cubic Ru (Fm3̄m), Ca_Ru at the (111) intrinsic stacking fault, ΔE = E(site) − E(bulk site)
functional: PBEsol on rescaled r2SCAN geometries (VASP)
remark: not checked against measurements; the reference site may not be converged
segregation energy in a hexagonally stacked layer 1.1 Å from the fault centre: 0.757 eV
segregation energy in a cubic-stacked layer 3.2 Å from the fault centre: 0.136 eV
segregation energy in a cubic-stacked layer 5.4 Å from the fault centre: -0.140 eV

cubic SiC (F4̄3m), S_C at the (111) intrinsic stacking fault, charge q = 0, vs. the same site in the bulk crystal
functional: r2SCAN (VASP)
remark: not checked against measurements; the charge may not stay on the guest
relative defect energy ΔE at a hexagonal (h) site 0.3 Å from the fault mid-plane towards the anion-polar face: 0.802 eV
E_seg (hexagonal stacking, 2.2 Å from the fault midplane toward the cation face): 0.488 eV
site energy at 2.8 Å from the fault center toward the anion face (cubic stacking): 0.562 eV
segregation energy in a cubic-stacked layer 4.7 Å from the fault centre towards the cation face: 0.199 eV
segregation energy in a cubic-stacked layer 12.3 Å from the fault centre towards the cation face: -0.004 eV